Relaxed structures from a DFT study of As on Si's site at the Si core of the basal 90° Shockley partial in SiC (P63mc)

They can include metastable forms and reference structures, such as a clean host or a free molecule. Learned potentials proposed many of the starting structures, and made any amorphous part.

The defect in the dipole's cell (AsC448Si447, charge +1), relaxed in r2SCAN:
896
Lattice="19.5304 -20.1947 -1.4829 17.7455 20.1947 1.5496 0 0 12.3107" pbc="T T T"
C 7.011 -2.978 -0.084
Si 5.333 -2.252 -0.104
C 19.104 -17.97 -0.037
Si 20.903 -17.345 -0.037
C 20.984 -15.451 -0.012
C 15.689 -15.425 -0.016
Si 17.465 -14.801 -0.01
Si 22.777 -14.827 -0.005
C 17.499 -12.908 0.012
C 22.815 -12.921 0.022
Si 15.738 -12.275 0.014
Si 21.042 -12.287 0.02
Si 26.389 -12.315 0.045
C 10.429 -10.413 0.024
C 15.736 -10.397 0.033
C 21.052 -10.391 0.04
Si 13.964 -9.777 0.033
Si 19.272 -9.761 0.041
Si 24.619 -9.749 0.049
C 8.648 -7.95 0.005
Si 10.42 -7.354 0.038
C 31.813 -5.317 0.026
Si 6.934 -4.85 -0.033
Si 28.18 -4.58 0.036
C 33.736 -2.812 -0.009
C 28.169 -2.6 0.001
Si 31.97 -2.152 -0.025
C 26.399 -10.396 0.052
C 13.94 -7.9 0.052
C 19.249 -7.864 0.061
C 24.615 -7.831 0.065
C 29.973 -7.824 0.051
Si 15.696 -7.258 0.061
Si 21.021 -7.233 0.067
Si 26.399 -7.181 0.066
C 10.412 -5.506 0.062
C 15.643 -5.375 0.086
C 20.967 -5.34 0.089
C 26.383 -5.256 0.081
Si 12.138 -4.817 0.085
Si 17.391 -4.728 0.092
Si 22.736 -4.698 0.096
C 12.083 -2.933 0.133
C 17.276 -2.835 0.116
C 22.619 -2.801 0.126
Si 15.479 -2.219 0.126
Si 20.789 -2.192 0.12
Si 26.228 -2.087 0.132
C 20.574 -0.305 0.14
Si 18.764 0.321 0.13
Si 10.32 -2.406 0.157
C 15.254 -0.334 0.154
Si 13.425 0.279 0.199
Si 24.041 0.334 0.196
C 25.842 -0.215 0.301
C 9.897 -0.573 0.452
C 8.309 -0.557 1.101
C 29.623 -0.196 1.302
C 4.437 -2.875 1.447
Si 7.89 -2.39 1.442
Si 2.714 -2.213 1.449
C 2.932 -0.318 1.409
Si 4.76 0.294 1.363
Si 31.418 0.384 1.423
C 4.938 2.184 1.428
Si 6.778 2.768 1.437
Si 18.248 -17.333 1.505
C 23.657 -15.471 1.53
C 18.329 -15.441 1.526
Si 14.837 -14.776 1.527
Si 20.112 -14.812 1.531
C 14.857 -12.894 1.549
Si 7.766 -7.347 1.538
C 7.779 -5.493 1.521
C 30.999 -2.759 1.528
Si 34.671 -2.186 1.523
Si 29.211 -2.056 1.5
C 34.881 -0.292 1.486
Si 36.686 0.333 1.498
C 31.587 2.274 1.497
Si 33.365 2.882 1.51
Si 28.201 3.027 1.53
C 6.82 4.677 1.494
C 28.181 4.87 1.541
Si 29.958 5.455 1.54
Si 10.429 10.438 1.543
C 15.8 12.31 1.529
C 21.1 12.284 1.533
Si 17.584 12.932 1.527
Si 22.871 12.89 1.535
Si 12.242 12.974 1.528
C 17.645 14.824 1.504
C 22.908 14.765 1.511
Si 14.1 15.484 1.502
Si 19.435 15.453 1.499
C 19.555 17.349 1.468
Si 17.812 17.996 1.468
C 20.151 -12.913 1.554
C 25.488 -12.945 1.577
Si 13.094 -12.269 1.552
Si 18.384 -12.283 1.555
Si 23.713 -12.296 1.567
C 13.088 -10.405 1.568
C 18.388 -10.394 1.575
C 23.725 -10.389 1.583
Si 11.314 -9.803 1.567
Si 16.614 -9.764 1.576
Si 21.942 -9.756 1.583
Si 27.291 -9.748 1.594
C 11.301 -7.944 1.577
C 16.587 -7.875 1.597
C 21.927 -7.851 1.602
C 27.296 -7.818 1.601
Si 13.054 -7.296 1.593
Si 18.351 -7.244 1.603
Si 23.706 -7.212 1.607
Si 29.08 -7.173 1.589
C 13.018 -5.423 1.62
C 18.294 -5.356 1.626
C 23.664 -5.311 1.628
C 29.093 -5.235 1.576
Si 9.542 -4.915 1.602
Si 14.751 -4.752 1.63
Si 20.052 -4.716 1.632
Si 25.445 -4.65 1.631
Si 30.926 -4.662 1.562
C 10.51 2.086 1.649
C 21.245 2.226 1.645
Si 12.302 2.77 1.648
Si 17.697 2.837 1.641
C 12.237 4.673 1.605
C 17.614 4.726 1.612
C 22.921 4.761 1.611
Si 8.627 5.288 1.561
Si 14.019 5.332 1.604
Si 19.375 5.367 1.608
Si 24.65 5.451 1.62
C 8.636 7.22 1.555
C 13.992 7.24 1.579
C 19.339 7.258 1.584
C 24.643 7.307 1.578
C 29.954 7.321 1.559
Si 12.203 7.865 1.57
Si 17.556 7.881 1.579
Si 22.864 7.901 1.58
Si 28.183 7.928 1.566
C 12.206 9.779 1.55
C 17.55 9.771 1.557
C 22.856 9.768 1.563
Si 15.775 10.408 1.551
Si 21.087 10.4 1.556
Si 26.398 10.385 1.567
C 9.557 -3.086 1.667
C 14.651 -2.859 1.663
C 19.933 -2.822 1.657
C 25.351 -2.746 1.668
Si 12.866 -2.259 1.682
Si 18.123 -2.203 1.657
Si 23.483 -2.167 1.671
C 17.919 -0.317 1.671
C 23.216 -0.283 1.723
Si 16.103 0.309 1.684
Si 21.411 0.332 1.684
C 15.937 2.202 1.651
C 26.457 2.382 1.668
Si 22.965 2.883 1.668
C 12.576 -0.377 1.764
Si 10.704 0.187 1.892
Si 26.634 0.515 1.891
Si 7.492 0.208 2.747
Si 28.842 0.543 2.807
C 5.62 -0.359 2.874
C 19.104 -17.97 3.041
Si 20.903 -17.345 3.041
Si 6.934 -4.85 3.045
C 7.011 -2.978 2.993
Si 5.333 -2.252 2.973
C 32.238 -0.264 2.976
Si 2.075 0.321 2.957
Si 34.04 0.348 3.02
C 7.685 2.106 2.967
C 2.241 2.213 2.98
C 34.206 2.239 3.046
C 29.011 2.391 3.046
Si 4.057 2.827 2.975
Si 30.776 2.943 3.046
Si 5.93 5.333 3.034
C 14.976 14.841 3.044
C 20.289 14.808 3.044
Si 22.07 15.424 3.04
Si 16.779 15.465 3.039
C 16.896 17.363 3.013
C 20.984 -15.451 3.066
C 15.689 -15.425 3.062
Si 17.465 -14.801 3.068
Si 22.777 -14.827 3.073
C 17.499 -12.908 3.09
C 22.815 -12.921 3.1
Si 15.738 -12.275 3.092
Si 21.042 -12.287 3.098
Si 26.389 -12.315 3.123
C 10.428 -10.415 3.102
C 15.736 -10.397 3.111
C 21.052 -10.391 3.118
C 26.399 -10.396 3.129
Si 13.964 -9.777 3.111
Si 19.272 -9.761 3.118
Si 24.619 -9.749 3.127
C 8.648 -7.95 3.083
C 13.94 -7.9 3.13
C 19.249 -7.864 3.139
C 24.615 -7.831 3.143
C 29.973 -7.824 3.129
Si 10.42 -7.354 3.116
Si 15.696 -7.258 3.139
Si 21.021 -7.233 3.144
Si 26.399 -7.18 3.144
C 10.412 -5.506 3.14
C 31.813 -5.317 3.104
Si 28.18 -4.58 3.114
C 33.736 -2.812 3.068
C 28.169 -2.602 3.078
Si 31.97 -2.152 3.053
Si 9.544 2.693 3.139
C 9.528 4.627 3.118
C 14.935 4.71 3.149
C 25.546 4.833 3.137
C 30.813 4.816 3.072
Si 11.319 5.297 3.133
Si 16.707 5.354 3.145
Si 27.304 5.472 3.095
C 11.31 7.221 3.111
C 16.671 7.252 3.121
C 21.996 7.268 3.122
C 27.295 7.328 3.1
Si 9.53 7.865 3.095
Si 14.883 7.873 3.115
Si 20.216 7.886 3.119
Si 25.522 7.92 3.116
C 9.537 9.789 3.083
C 14.882 9.773 3.093
C 20.207 9.768 3.098
C 25.511 9.775 3.106
Si 13.104 10.416 3.087
Si 18.437 10.405 3.092
Si 23.737 10.39 3.099
C 13.127 12.329 3.069
C 18.458 12.3 3.069
C 23.739 12.26 3.079
Si 14.92 12.944 3.065
Si 20.234 12.92 3.068
C 15.643 -5.375 3.164
C 20.967 -5.34 3.166
C 26.383 -5.256 3.158
Si 12.138 -4.817 3.163
Si 17.391 -4.728 3.169
Si 22.736 -4.697 3.174
C 12.083 -2.933 3.211
C 17.276 -2.835 3.194
C 22.619 -2.801 3.205
Si 10.32 -2.406 3.235
Si 15.479 -2.219 3.204
Si 20.789 -2.191 3.199
Si 26.226 -2.085 3.212
C 15.254 -0.334 3.231
C 20.574 -0.305 3.218
Si 18.765 0.321 3.208
C 13.245 2.171 3.2
C 18.604 2.214 3.184
C 23.868 2.259 3.191
Si 15.017 2.818 3.185
Si 20.35 2.851 3.184
Si 25.561 2.977 3.202
C 20.275 4.736 3.151
Si 22.024 5.386 3.151
Si 13.425 0.279 3.277
Si 24.045 0.363 3.276
C 25.84 -0.223 3.382
C 9.897 -0.573 3.53
C 8.309 -0.557 4.178
C 29.622 -0.196 4.379
Si 4.76 0.294 4.441
C 4.437 -2.875 4.524
Si 7.89 -2.39 4.519
Si 2.714 -2.213 4.527
C 2.932 -0.318 4.487
Si 31.416 0.384 4.501
C 4.939 2.184 4.506
Si 6.778 2.768 4.515
C 19.555 17.349 4.545
Si 17.812 17.996 4.546
C 18.007 19.891 4.519
Si 18.248 -17.333 4.582
C 23.657 -15.471 4.608
C 18.329 -15.441 4.603
Si 14.836 -14.776 4.605
Si 20.112 -14.812 4.608
C 14.857 -12.894 4.627
C 20.151 -12.913 4.632
Si 13.094 -12.27 4.628
Si 18.384 -12.283 4.633
Si 23.713 -12.296 4.644
C 13.088 -10.405 4.646
Si 11.314 -9.804 4.644
Si 7.766 -7.347 4.616
C 7.779 -5.493 4.599
Si 30.925 -4.662 4.64
C 30.999 -2.759 4.606
Si 34.671 -2.186 4.601
Si 29.21 -2.055 4.577
C 34.881 -0.292 4.564
Si 36.686 0.333 4.576
C 31.588 2.274 4.576
Si 33.365 2.882 4.588
Si 28.171 3.022 4.607
C 6.82 4.677 4.571
C 28.18 4.868 4.619
Si 8.627 5.288 4.639
Si 29.952 5.453 4.617
C 8.636 7.22 4.633
C 29.954 7.32 4.636
Si 12.203 7.865 4.647
Si 28.182 7.925 4.642
C 12.206 9.779 4.628
C 17.55 9.771 4.635
C 22.856 9.767 4.64
Si 10.429 10.438 4.621
Si 15.775 10.408 4.628
Si 21.087 10.399 4.634
Si 26.398 10.384 4.644
C 15.8 12.31 4.607
C 21.1 12.284 4.611
Si 17.584 12.932 4.604
Si 22.871 12.889 4.613
Si 12.242 12.974 4.605
C 17.645 14.824 4.582
C 22.908 14.764 4.588
Si 14.1 15.484 4.579
Si 19.435 15.453 4.577
C 25.488 -12.945 4.654
C 18.388 -10.394 4.653
C 23.725 -10.389 4.661
Si 16.614 -9.764 4.654
Si 21.942 -9.756 4.661
Si 27.291 -9.748 4.672
C 11.301 -7.944 4.655
C 16.587 -7.875 4.674
C 21.927 -7.851 4.68
C 27.296 -7.818 4.679
Si 13.054 -7.296 4.671
Si 18.351 -7.244 4.681
Si 23.706 -7.212 4.685
Si 29.08 -7.173 4.667
C 13.018 -5.424 4.698
C 18.294 -5.356 4.704
C 23.664 -5.311 4.706
C 29.092 -5.236 4.654
Si 9.542 -4.915 4.68
Si 14.751 -4.752 4.708
Si 20.052 -4.716 4.71
Si 25.444 -4.65 4.709
C 9.557 -3.086 4.745
C 14.651 -2.859 4.74
C 19.933 -2.822 4.734
C 25.35 -2.748 4.747
Si 18.123 -2.203 4.734
Si 23.485 -2.162 4.748
C 17.919 -0.317 4.749
C 10.51 2.086 4.726
C 15.937 2.202 4.729
C 21.248 2.228 4.724
C 26.434 2.387 4.718
Si 12.303 2.77 4.726
Si 17.697 2.837 4.719
Si 22.981 2.877 4.728
C 12.237 4.673 4.682
C 17.614 4.726 4.689
C 22.921 4.76 4.689
Si 14.019 5.332 4.681
Si 19.375 5.366 4.686
Si 24.66 5.436 4.679
C 13.992 7.24 4.657
C 19.339 7.258 4.661
C 24.643 7.302 4.656
Si 17.556 7.881 4.656
Si 22.867 7.898 4.658
Si 12.866 -2.259 4.76
C 12.576 -0.377 4.842
C 23.218 -0.28 4.799
Si 16.103 0.309 4.761
Si 21.415 0.335 4.761
Si 10.704 0.187 4.97
Si 26.626 0.538 4.964
Si 7.492 0.208 5.825
Si 28.836 0.546 5.883
C 5.62 -0.359 5.952
Si 2.075 0.321 6.035
C 7.685 2.106 6.045
C 19.104 -17.97 6.118
Si 20.903 -17.345 6.118
C 20.984 -15.451 6.143
C 15.689 -15.425 6.139
Si 17.465 -14.801 6.145
Si 6.934 -4.85 6.122
C 7.011 -2.978 6.071
C 33.736 -2.812 6.146
Si 5.333 -2.252 6.051
Si 31.97 -2.152 6.131
C 32.238 -0.264 6.053
Si 34.039 0.348 6.098
C 2.241 2.213 6.058
C 34.206 2.239 6.124
C 29.01 2.393 6.12
Si 4.057 2.827 6.053
Si 30.771 2.944 6.122
C 30.813 4.816 6.149
Si 5.93 5.333 6.111
C 13.127 12.329 6.147
C 18.458 12.3 6.147
Si 14.92 12.944 6.143
Si 20.234 12.92 6.145
C 14.976 14.841 6.122
C 20.289 14.808 6.121
Si 22.07 15.424 6.118
Si 16.779 15.465 6.117
C 16.896 17.363 6.09
Si 22.777 -14.827 6.15
C 17.499 -12.908 6.168
C 22.815 -12.921 6.177
Si 15.738 -12.275 6.169
Si 21.042 -12.287 6.175
Si 26.389 -12.315 6.201
C 10.428 -10.415 6.179
C 15.736 -10.397 6.188
C 21.052 -10.391 6.195
C 26.399 -10.396 6.207
Si 13.964 -9.777 6.188
Si 19.272 -9.761 6.196
Si 24.619 -9.749 6.205
C 8.648 -7.95 6.161
C 13.94 -7.9 6.207
C 19.249 -7.864 6.216
C 24.615 -7.831 6.22
C 29.973 -7.824 6.207
Si 10.42 -7.354 6.193
Si 15.696 -7.258 6.216
Si 21.021 -7.233 6.222
Si 26.399 -7.18 6.222
C 10.412 -5.507 6.217
C 15.643 -5.375 6.242
C 20.967 -5.34 6.244
C 26.383 -5.257 6.236
C 31.813 -5.317 6.182
Si 12.138 -4.817 6.241
Si 17.391 -4.728 6.247
Si 28.179 -4.579 6.191
C 28.169 -2.602 6.156
Si 9.544 2.693 6.217
C 9.528 4.627 6.196
C 14.935 4.71 6.227
C 20.275 4.737 6.229
C 25.547 4.83 6.214
Si 11.319 5.297 6.211
Si 16.707 5.354 6.223
Si 22.026 5.384 6.223
Si 27.302 5.469 6.169
C 11.31 7.221 6.188
C 16.671 7.252 6.198
C 21.996 7.268 6.2
C 27.295 7.327 6.178
Si 9.53 7.865 6.172
Si 14.883 7.873 6.192
Si 20.217 7.886 6.197
Si 25.521 7.917 6.19
C 9.537 9.789 6.161
C 14.882 9.773 6.171
C 20.207 9.767 6.176
C 25.511 9.774 6.184
Si 13.104 10.416 6.164
Si 18.437 10.405 6.17
Si 23.737 10.389 6.176
C 23.739 12.26 6.157
Si 22.736 -4.696 6.251
C 12.083 -2.933 6.289
C 17.276 -2.835 6.272
C 22.619 -2.8 6.281
Si 10.32 -2.406 6.312
Si 15.479 -2.219 6.281
Si 20.79 -2.19 6.276
Si 26.226 -2.081 6.287
C 15.254 -0.334 6.309
C 20.575 -0.305 6.295
Si 18.766 0.321 6.286
C 13.245 2.171 6.277
C 18.604 2.214 6.262
C 23.867 2.259 6.269
Si 15.017 2.818 6.262
Si 20.352 2.851 6.258
Si 25.568 2.97 6.253
Si 13.425 0.279 6.354
Si 24.045 0.365 6.352
C 25.84 -0.222 6.457
C 9.897 -0.573 6.607
C 8.309 -0.557 7.256
C 29.622 -0.196 7.456
Si 4.76 0.294 7.519
C 4.437 -2.875 7.602
Si 7.89 -2.39 7.597
Si 2.714 -2.213 7.604
C 2.932 -0.318 7.565
C 34.881 -0.292 7.641
Si 31.415 0.384 7.578
C 4.938 2.184 7.583
Si 6.778 2.768 7.593
C 6.82 4.677 7.649
C 19.555 17.349 7.623
Si 17.812 17.996 7.623
C 18.008 19.891 7.596
Si 18.248 -17.333 7.66
C 23.657 -15.471 7.685
C 18.329 -15.441 7.681
Si 14.837 -14.776 7.682
Si 20.112 -14.812 7.686
C 14.857 -12.894 7.704
C 20.151 -12.913 7.71
C 25.488 -12.945 7.732
Si 13.094 -12.269 7.705
Si 18.384 -12.283 7.71
Si 23.713 -12.296 7.722
C 13.088 -10.405 7.723
C 18.388 -10.394 7.731
C 23.725 -10.389 7.739
Si 11.314 -9.803 7.72
Si 16.614 -9.764 7.732
Si 21.942 -9.756 7.739
Si 27.291 -9.748 7.749
C 11.301 -7.944 7.732
Si 7.766 -7.347 7.693
Si 13.054 -7.296 7.748
Si 29.08 -7.173 7.745
C 7.779 -5.493 7.676
C 29.092 -5.236 7.731
Si 30.925 -4.662 7.717
C 30.999 -2.759 7.683
Si 34.671 -2.186 7.678
Si 29.21 -2.055 7.653
Si 36.686 0.333 7.653
C 31.587 2.274 7.652
Si 33.364 2.882 7.665
Si 28.17 3.021 7.678
C 28.179 4.868 7.696
Si 8.627 5.288 7.716
Si 24.66 5.435 7.747
Si 29.952 5.453 7.693
C 8.636 7.22 7.71
C 13.992 7.24 7.734
C 19.339 7.258 7.739
C 24.643 7.302 7.733
C 29.954 7.32 7.714
Si 12.203 7.865 7.725
Si 17.556 7.881 7.734
Si 22.867 7.898 7.734
Si 28.182 7.925 7.717
C 12.206 9.779 7.706
C 17.55 9.771 7.712
C 22.856 9.767 7.718
Si 10.429 10.438 7.699
Si 15.775 10.408 7.706
Si 21.087 10.399 7.711
Si 26.398 10.384 7.721
C 15.8 12.31 7.685
C 21.1 12.284 7.689
Si 17.584 12.932 7.682
Si 22.871 12.889 7.69
Si 12.242 12.974 7.683
C 17.645 14.824 7.66
C 22.908 14.764 7.666
Si 14.1 15.484 7.657
Si 19.435 15.453 7.655
C 16.587 -7.875 7.752
C 21.927 -7.851 7.758
C 27.296 -7.818 7.757
Si 18.351 -7.244 7.758
Si 23.706 -7.212 7.762
C 13.018 -5.424 7.775
C 18.294 -5.355 7.781
C 23.664 -5.311 7.783
Si 9.542 -4.915 7.758
Si 14.751 -4.752 7.785
Si 20.052 -4.716 7.787
Si 25.444 -4.65 7.786
C 9.557 -3.086 7.822
C 14.651 -2.859 7.818
C 19.933 -2.822 7.811
C 25.35 -2.748 7.823
Si 12.866 -2.259 7.838
Si 18.123 -2.203 7.812
Si 23.485 -2.162 7.824
C 17.919 -0.317 7.826
Si 16.103 0.309 7.838
Si 21.414 0.335 7.837
C 10.51 2.086 7.804
C 15.937 2.202 7.806
C 21.248 2.228 7.802
C 26.434 2.385 7.793
Si 12.303 2.77 7.803
Si 17.697 2.837 7.796
Si 22.98 2.877 7.796
C 12.237 4.673 7.76
C 17.614 4.726 7.767
C 22.921 4.76 7.766
Si 14.019 5.332 7.759
Si 19.375 5.366 7.762
C 12.576 -0.377 7.92
C 23.217 -0.28 7.877
Si 10.704 0.187 8.047
Si 26.626 0.537 8.035
Si 7.492 0.208 8.903
C 5.62 -0.359 9.029
Si 28.837 0.542 8.96
C 7.011 -2.978 9.149
Si 5.333 -2.252 9.129
C 32.239 -0.264 9.13
Si 2.075 0.321 9.112
C 7.685 2.106 9.123
C 2.241 2.213 9.135
Si 4.057 2.827 9.13
C 19.104 -17.97 9.196
Si 20.903 -17.345 9.196
C 20.984 -15.451 9.221
C 15.69 -15.425 9.217
Si 17.465 -14.801 9.223
Si 22.777 -14.827 9.228
C 17.499 -12.908 9.245
Si 15.738 -12.275 9.246
C 8.648 -7.95 9.238
Si 6.934 -4.85 9.2
C 33.736 -2.812 9.224
C 28.169 -2.601 9.233
Si 31.97 -2.152 9.208
Si 34.04 0.348 9.175
C 34.206 2.239 9.201
C 29.01 2.392 9.195
Si 30.774 2.943 9.198
C 30.813 4.815 9.226
Si 5.93 5.333 9.189
Si 27.304 5.471 9.242
Si 9.53 7.865 9.25
C 9.537 9.789 9.238
C 14.882 9.773 9.248
Si 13.104 10.416 9.242
Si 18.437 10.405 9.247
C 13.127 12.329 9.224
C 18.458 12.3 9.225
C 23.739 12.26 9.234
Si 14.92 12.944 9.22
Si 20.234 12.92 9.223
C 14.976 14.841 9.199
C 20.289 14.808 9.199
Si 22.07 15.424 9.196
Si 16.779 15.465 9.194
C 16.896 17.363 9.168
C 22.815 -12.921 9.255
Si 21.042 -12.287 9.253
Si 26.389 -12.315 9.279
C 10.428 -10.413 9.257
C 15.736 -10.397 9.266
C 21.052 -10.391 9.273
C 26.399 -10.396 9.285
Si 13.964 -9.777 9.266
Si 19.272 -9.761 9.274
Si 24.619 -9.749 9.282
C 13.94 -7.9 9.285
C 19.249 -7.864 9.294
C 24.615 -7.831 9.298
C 29.973 -7.824 9.284
Si 10.42 -7.354 9.271
Si 15.696 -7.258 9.294
Si 21.021 -7.233 9.3
Si 26.399 -7.18 9.299
C 10.412 -5.506 9.295
C 15.643 -5.375 9.319
C 20.967 -5.34 9.321
C 26.383 -5.256 9.314
C 31.813 -5.317 9.259
Si 12.138 -4.817 9.318
Si 17.391 -4.728 9.325
Si 22.736 -4.697 9.328
Si 28.18 -4.579 9.268
C 17.276 -2.835 9.349
C 18.603 2.214 9.34
C 23.866 2.258 9.346
Si 9.544 2.693 9.294
Si 15.017 2.818 9.34
Si 20.349 2.851 9.333
Si 25.559 2.975 9.305
C 9.528 4.627 9.274
C 14.935 4.71 9.305
C 20.274 4.737 9.307
C 25.546 4.831 9.291
Si 11.319 5.297 9.289
Si 16.707 5.354 9.3
Si 22.023 5.386 9.296
C 11.31 7.221 9.266
C 16.671 7.252 9.276
C 21.996 7.268 9.277
C 27.295 7.327 9.255
Si 14.883 7.873 9.27
Si 20.216 7.886 9.274
Si 25.521 7.919 9.265
C 20.207 9.768 9.254
C 25.511 9.775 9.261
Si 23.737 10.39 9.253
C 12.083 -2.933 9.366
C 22.619 -2.801 9.358
Si 10.32 -2.406 9.39
Si 15.479 -2.219 9.359
Si 20.789 -2.191 9.353
Si 26.227 -2.085 9.362
C 15.254 -0.334 9.386
C 20.574 -0.305 9.372
Si 13.425 0.279 9.432
Si 18.765 0.321 9.363
Si 24.044 0.362 9.427
C 13.245 2.171 9.355
C 25.839 -0.224 9.53
C 9.897 -0.572 9.685
C 8.309 -0.557 10.334
C 29.626 -0.196 10.533
C 2.932 -0.318 10.642
Si 4.76 0.294 10.596
Si 18.248 -17.333 10.738
C 4.437 -2.875 10.68
Si 7.89 -2.39 10.674
Si 2.714 -2.213 10.682
Si 29.212 -2.056 10.731
C 34.881 -0.292 10.719
Si 36.686 0.333 10.731
Si 31.419 0.384 10.655
C 4.939 2.184 10.661
C 31.587 2.274 10.729
Si 6.778 2.768 10.67
Si 33.365 2.882 10.743
C 6.82 4.677 10.726
C 17.645 14.824 10.737
C 22.908 14.765 10.744
Si 14.1 15.484 10.735
Si 19.435 15.453 10.732
C 19.555 17.349 10.701
Si 17.812 17.996 10.701
C 18.007 19.891 10.674
C 23.657 -15.471 10.763
C 18.329 -15.441 10.759
Si 14.838 -14.776 10.76
Si 20.112 -14.812 10.764
C 14.857 -12.894 10.782
C 20.151 -12.913 10.787
C 25.488 -12.945 10.81
Si 13.094 -12.269 10.784
Si 18.384 -12.283 10.788
Si 23.713 -12.296 10.8
C 13.088 -10.405 10.801
C 18.388 -10.394 10.808
C 23.725 -10.389 10.817
Si 11.314 -9.803 10.799
Si 16.614 -9.764 10.809
Si 21.942 -9.756 10.816
Si 27.291 -9.748 10.827
C 11.301 -7.944 10.81
C 16.587 -7.875 10.83
C 21.927 -7.851 10.835
C 27.296 -7.818 10.834
Si 7.766 -7.347 10.771
Si 13.054 -7.296 10.826
Si 18.351 -7.244 10.836
Si 23.706 -7.212 10.84
Si 29.08 -7.173 10.822
C 7.779 -5.493 10.754
C 29.093 -5.235 10.809
Si 9.542 -4.915 10.835
Si 30.926 -4.662 10.795
C 30.999 -2.76 10.761
Si 34.671 -2.186 10.756
C 26.447 2.371 10.845
Si 28.195 3.026 10.751
C 12.237 4.673 10.837
C 17.614 4.726 10.845
C 22.92 4.761 10.844
C 28.179 4.869 10.773
Si 8.627 5.288 10.794
Si 14.019 5.332 10.837
Si 19.375 5.367 10.84
Si 24.649 5.449 10.807
Si 29.957 5.455 10.77
C 8.636 7.22 10.788
C 13.992 7.24 10.812
C 19.339 7.258 10.816
C 24.643 7.306 10.811
C 29.954 7.321 10.792
Si 12.203 7.865 10.803
Si 17.556 7.881 10.812
Si 22.864 7.901 10.812
Si 28.183 7.928 10.792
C 12.206 9.779 10.783
C 17.55 9.771 10.79
C 22.856 9.768 10.796
Si 10.429 10.438 10.776
Si 15.775 10.408 10.784
Si 21.087 10.4 10.789
Si 26.398 10.385 10.798
C 15.8 12.31 10.762
C 21.1 12.284 10.766
Si 17.584 12.932 10.76
Si 22.871 12.89 10.768
Si 12.242 12.974 10.761
C 13.018 -5.423 10.853
C 18.294 -5.355 10.859
C 23.664 -5.311 10.861
Si 14.751 -4.752 10.863
Si 20.052 -4.716 10.865
Si 25.445 -4.65 10.864
C 9.557 -3.086 10.9
C 14.651 -2.859 10.895
C 19.933 -2.822 10.889
C 25.351 -2.746 10.901
Si 12.866 -2.259 10.915
Si 18.123 -2.203 10.889
Si 23.484 -2.167 10.9
C 17.919 -0.317 10.904
Si 16.103 0.309 10.916
Si 21.411 0.332 10.915
C 10.51 2.086 10.882
C 15.937 2.202 10.884
C 21.245 2.226 10.881
Si 12.302 2.77 10.881
Si 17.697 2.837 10.874
Si 22.965 2.883 10.856
C 12.576 -0.377 10.997
C 23.215 -0.282 10.953
Si 10.704 0.187 11.125
Si 26.638 0.508 11.106
Si 7.492 0.208 11.98
Si 28.844 0.539 12.037
C 5.62 -0.359 12.107
C 32.239 -0.264 12.208
Si 2.075 0.321 12.19
C 7.685 2.106 12.2
C 2.241 2.213 12.213
Si 4.057 2.827 12.208
C 16.896 17.363 12.246
Si 34.04 0.348 12.253
C 34.206 2.239 12.279
C 29.008 2.391 12.274
Si 30.777 2.943 12.276
C 30.813 4.815 12.304
Si 5.93 5.333 12.267
Si 27.329 5.485 12.323
C 11.31 7.221 12.344
C 27.295 7.332 12.333
Si 9.53 7.865 12.328
Si 14.883 7.873 12.348
Si 25.52 7.922 12.346
C 9.537 9.789 12.316
C 14.882 9.773 12.326
C 20.207 9.768 12.331
C 25.511 9.776 12.339
Si 13.104 10.416 12.32
Si 18.436 10.405 12.325
Si 23.736 10.39 12.332
C 13.127 12.329 12.302
C 18.458 12.3 12.302
C 23.739 12.261 12.312
Si 14.92 12.944 12.298
Si 20.234 12.92 12.301
C 14.976 14.841 12.277
C 20.289 14.808 12.277
Si 22.07 15.424 12.273
Si 16.779 15.465 12.272
C 13.245 2.171 12.433
C 18.603 2.214 12.417
C 23.837 2.247 12.424
Si 9.544 2.693 12.372
Si 15.017 2.818 12.417
Si 20.349 2.852 12.414
As 25.573 2.975 12.411
C 9.528 4.627 12.351
C 14.935 4.71 12.382
C 20.275 4.737 12.385
C 25.546 4.873 12.371
Si 11.319 5.297 12.366
Si 16.707 5.354 12.378
Si 22.023 5.387 12.379
C 16.671 7.252 12.354
C 21.996 7.268 12.355
Si 20.216 7.886 12.352
C 18.007 19.891 13.752
